* C (Fd-3m), interstitial F, charge -1: HSE06 (remark: from a small supercell, whose images affect the defect strongly; rough, as an atom is too loosely held to be harmonic) on-site force constant of F along the softest direction 4.8 eV/Å², F self-force constant in the principal direction of intermediate stiffness 5.1 eV/Å², on-site force constant of F along the stiffest direction 96.9 eV/Å²
* Si(100)-(2×1) with every dimer capped by one OH and one H, the OH groups aligned on one side of the row, O atom (bonded to C and Ti; one of 4 alike) of intact adsorbed Ti(OMe)4, θ = 0.85 nm⁻²: r2SCAN+rVV10 (remark: the surface is metastable, as it has a lower form; at best metastable, as a reacted form is lower) internuclear distance of the oxygen-carbon bond 1.41 Å, internuclear distance of the oxygen-titanium bond 1.83 Å, vertical distance above the highest heavy atom of the adsorbate-free surface 1.2 Å
* amorphous In-Ga-Zn-O (In:Ga:Zn = 2:1:1), In atom (bonded to 6 O; 3.67 Å from the defect) at an O vacancy (charge 0; the missing O was bonded to 1 In and 2 Ga; nearest metals In at 1.6 Å, Ga at 1.7 Å, Ga at 2.2 Å, Zn at 3.4 Å and Zn at 3.5 Å): r2SCAN (remark: not checked against measurements; a learned potential made the glass; with the core hole its sign may differ) initial-state In 1s core-level binding energy shift relative to the In average in the defect-free film -0.34 eV, initial-state contribution to the In 1s binding energy shift, referenced to the same atom with no defect present -0.06 eV
* an O vacancy near the interface of orthorhombic Hf0.5Zr0.5O2(100) on amorphous Al2O3, 1.3 Å into the amorphous Al2O3 from interface 1, at a site bonded to 3 Al: HISS (remark: one site in one model; shallow levels aren't counted; includes a wider rearrangement of the stack; a lower structure may be missing) most stable charge state for EF at the valence band maximum of orthorhombic Hf0.5Zr0.5O2 2 e, q_stable at EF = E_CBM of orthorhombic Hf0.5Zr0.5O2 0.00 e
* α-Bi2Te3, tungsten atom occupying a bismuth lattice site: r2SCAN+rVV10 with HSE06 band edges (remark: a charge may not be stable; this method missed its lab check on levels) zero-phonon line (ZPL) for electron capture at q = +1 0.57 eV, dFC (electron capture, initial charge state +1) 0.09 eV, PL band width W(300 K) for electron capture by the +1 state 0.16 eV
* interstitial H near the interface of amorphous Al2O3 on monolayer MoS2, 5.7 Å into the amorphous Al2O3 from interface 2, bonded to 1 O at charge +1, bonded to 2 Al at charge -1, Fermi level at the VBM of monolayer MoS2, against H2 molecules: r2SCAN+rVV10 (remark: one site in one model; not checked against measurements) formation energy, charge state 0 2.10 eV, formation energy, charge state -1 2.24 eV
* zinc-blende GaP (#216), technetium atom occupying a gallium lattice site, lowest formation energy configuration for each q: r2SCAN (remark: not checked against measurements) P_min (q = -1, EF at VBM), lowest principal value of the elastic dipole tensor Pij (P > 0 for expansion) -2.8 eV, elastic dipole tensor, middle principal component, q = -1, EF at VBM, positive if the defect expands the lattice -2.8 eV, largest principal value of the elastic dipole tensor in charge state -1 with the Fermi level at the VBM (positive for lattice expansion) 1.7 eV
* 4H-SiC, silicon-on-carbon antisite defect next to a magnesium atom occupying a silicon lattice site, kk configuration on the C and Si sublattices, M = 1 μ_B (q = +1) and 0 μ_B (q = 0), metastable structure at q = +1: HSE06 (remark: one charge is never the lowest (negative U); such barriers missed their lab check, and real ones can be far lower) Marcus activation energy for hole capture by the defect in charge state 0 0.00 eV
* h-BN (P63/mmc), Be on B's site next to a vacancy of N, at the measured lattice, charge -1, spin 1/2, about C2v symmetry, nucleus: B with 3 N at 1.40 to 1.46 Å, 2.59 Å from the atom with the most spin, mean of 2 alike: r2SCAN on HSE06 geometries boron-11 quadrupole coupling constant (QCC) 3.71 MHz, net unpaired spin inside the atomic Voronoi polyhedron 0.020 electrons
* amorphous In-Ga-Zn-O (In:Ga:Zn = 3:1:1), O atom (bonded to 2 In and 1 Zn; 2.71 Å from the defect) at an O vacancy holding one H (charge -1; as H on metal; the missing O was bonded to 2 In and 2 Zn; nearest metals Zn at 1.9 Å, In at 2.2 Å, In at 2.3 Å, Zn at 2.3 Å and Zn at 3.0 Å): r2SCAN (remark: not checked against measurements; a learned potential made the glass; it may ionize in a larger cell; metals trap two of the electrons, and in HSE06 such forms are almost never as stable as charge +1; without the cell's charged background, about 0.2 eV higher per unit of positive charge; with the core hole its sign may differ) initial-state O 1s core-level binding energy shift relative to the O average in the defect-free film -0.45 eV, initial-state contribution to the O 1s binding energy shift, referenced to the same atom with no defect present 0.09 eV
* hexagonal La2O3, oxygen vacancy next to a hafnium atom occupying a lanthanum lattice site, charge -2, spin 3/2, on the O site with 4 La at a mean 2.39 Å, about C3v symmetry, nucleus: La with 6 O at 2.39 to 2.97 Å, with the most spin, mean of 3 alike: HSE06 (remark: the ground state is unsure) net unpaired spin inside the atomic Voronoi polyhedron 0.471 electrons, s-projected spin magnetization within the atom's PAW sphere 0.006 electrons, p-projected spin magnetization within the atom's PAW sphere 0.021 electrons, d-orbital spin population in the atom's PAW sphere 0.172 electrons, f-projected spin magnetization within the atom's PAW sphere 0.024 electrons
* Si3N4 on the polar faces of Al0.25Ga0.75N, N atom (bonded to 3 Si at 1.66 to 1.76 Å; 5.3 Å from the defect's centre; 5.4 Å into the amorphous Si3N4 from the interface at the metal face (0001) of Al0.25Ga0.75N) at an N vacancy (charge -1; 3.7 Å into the amorphous Si3N4 from the interface at the N face (000-1) of Al0.25Ga0.75N) in a stack: r2SCAN ΔSCF on HSE06 geometries (remark: atoms' shifts narrowly missed their lab check; one small model of the interface; includes this model's interface dipole) N 1s BE shift (reference: mean line position inside defect-free Al0.25Ga0.75N) 0.35 eV
* gaseous SnPhCl3, name: trichloro(phenyl)tin: G0W0@ωB97X-D3(BJ)//ωB97X-D3(BJ) binding energy of occupied level 1, counted from the highest, with levels of like energy grouped 9.9 eV
* tetragonal GeO2, iron atom occupying a germanium lattice site, charge 0, spin 1, about D2h symmetry, nucleus: O with 3 Ge at 1.88 to 1.91 Å, 3.93 Å from the atom with the most spin, mean of 8 alike: HSE06 ¹⁷O isotropic hyperfine coupling constant -0.44 MHz, axial component of the ¹⁷O hyperfine tensor, (A∥ − A_iso)/2 -0.31 MHz, eQV_zz/h at the ¹⁷O nucleus 8.02 MHz, nuclear quadrupole coupling asymmetry η 0.09, net unpaired spin inside the atomic Voronoi polyhedron 0.002 electrons, p-projected spin magnetization within the atom's PAW sphere 0.001 electrons
* SiO2(101) (α-cristobalite, 4.9 single silanols/nm²), band of the antisymmetric C-H stretch of CH3 bonded to N (the higher in wavenumber of 2 such; 5 modes per cell) at the reacting site after the step O-SiMe3* + Sn(NMe2)4 → O-Sn(NMe2)3* + SiMe3(NMe2) (earlier: SiMe3(NMe2) binds at O-H and loses NMe2 as HNMe2), computational cell 1.6 nm² in area: r2SCAN+rVV10 (remark: such values missed their lab check in r2SCAN+rVV10; the product may have lower forms) harmonic wavenumber of the lowest mode in the band 3096 cm^-1, ν̃_harm of the band's highest-wavenumber component 3115 cm^-1
* In-Zn-O in the amorphous phase (In:Zn at. ratio 2:1), In atom (with a share of the trapped electrons; neighbours O at 2.08, 2.25, 2.36 and 2.49 Å; nearest metal Zn at 2.76 Å; 1.8 Å from the defect) at an O vacancy with one H 4.4 Å away (charge -1; as H on metal; the missing O was bonded to 2 In and 2 Zn; the metals nearest to the vacant site are In at 1.8 Å, In at 2.0 Å, Zn at 2.2 Å, Zn at 3.2 Å and In at 3.5 Å): HSE06 on r2SCAN geometries (remark: such values missed their lab check, which had only other elements; a learned potential made the glass; the structure isn't a minimum in HSE06; it may ionize in a larger cell; metals trap two of the electrons, and in HSE06 such forms are almost never as stable as charge +1) ¹¹⁵In NMR quadrupolar coupling parameter C_Q -273 MHz, asymmetry parameter of the nuclear quadrupole interaction 0.60
* hexagonal Ti5Si3 (#193), Ir impurity, chemical-potential range limited by precipitation of the pure elements or by vacancies forming spontaneously, without other compounds as competing phases: optB86b-vdW on r2SCAN geometries (remark: the same calculation in r2SCAN missed its lab check) activation energy for Ti-vacancy-mediated diffusion at equilibrium under Ti-rich conditions, referenced to the most stable site 6.77 eV, equilibrium Ea for Ti-vacancy-assisted diffusion from the ground-state site, Si-rich 4.20 eV
* V_Si near the interface of SiO2 on polar 4H-SiC surfaces (interface model 3), 4H-SiC (0001) (Si face) against SiO2, interface 1, 0.6 Å deep on the 4H-SiC side, C_3O_1 site: HSE06 (remark: one site in one model; shallow levels aren't counted; the defect moves or rebonds away from this site; includes a wider rearrangement of the stack; its rebonding leaves an atom further out short of a bond; a broken-symmetry spin state) thermodynamically stable charge state with EF at the 4H-SiC valence band maximum 2 e, equilibrium defect charge with EF aligned to the bottom of the conduction band of 4H-SiC -3 e
* SiFI2 adsorbed on Si-terminated ZrSi2(021) (axes c < a < b): rev-vdW-DF2 (remark: this method missed its lab check) energy of formation from HF(g), SiH4(g), HI(g) and H2(g) -3.82 eV
* aqueous-phase [Pd(C2H6NO)(H2O)2]+, square planar, singlet, ligand bound by 1 alcohol O and 1 amine N; ligand, in any protonation state: ethanolamine: B3LYP-D4/C-PCM with 12 explicit outer waters mean bond length from Pd to the ligand's alcohol O 1.998 Å, mean Pd–N_amine distance 2.019 Å, ⟨r(Pd–OH2)⟩ 2.089 Å, number of hydrogen bonds donated to outer-sphere water molecules 6, number of hydrogen bonds donated to the solute by outer-shell water molecules 4
* homogeneous gas reaction in which RuCl4 oxidatively adds SiH2Cl2 to afford Ru(SiH2Cl)Cl5: ωB97X-D3(BJ) (remark: a ground state's spin is unsure) Hirshfeld partial charge on the Ru atom of the first reactant 0.51 e
* oxygen vacancy (V_O) in the vicinity of the β-Ga2O3(-201)/amorphous Al2O3 interface, 3.3 Å into the β-Ga2O3 from interface 1, total charge +2, reaction: H in the O vacancy + H on a nearby anion → the vacancy + H2: HISS (remark: one path at one site in one model; not checked against measurements) Ea,fwd 1.73 eV, energy of the transition state relative to the final state 0.99 eV, reaction energy (negative = exothermic) 0.74 eV
* bare Rh(111), ordered monolayer of the phosphonic acid C7H9O3P (R-PO(OH)2 → RPO3H* + ½ H2, R = benzyl), 4.02 molecules per nm², 2 per cell: r2SCAN+rVV10 on rev-vdW-DF2 geometries (remark: not checked against measurements) grafting energy per molecule from the vapour onto the ungrafted surface (favourable when negative) -2.14 eV, work function Φ of the uncoated substrate 5.25 eV
* (110) surface of AlAs, otherwise clean, reaction SiH3* → SiH2* + H* (decomposition of an adsorbed fragment; the group's H moves to a surface Al atom that is two bonds from its site, and its Si atom bonds to a surface As atom that is three or more bonds from its site) at two bonded surface atoms (Al-SiH3 and As-H), simulation box cross-sectional area: 1.36 nm2: HSE06-D3(BJ)//r2SCAN+rVV10 (remark: its k-points omit Γ, so the gap may be too wide) calculated band gap of the thin slab before the reaction step (surface states included) 2.28 eV, pre-reaction HOMO level of the slab relative to E_vac -6.13 eV, position of the initial slab's lowest empty electronic state relative to E_vac -3.86 eV, calculated thin-slab band gap with surface states for the activated complex 2.24 eV, calculated E_LUMO − E_HOMO of the thin slab with the products on the surface (surface states counted) 2.25 eV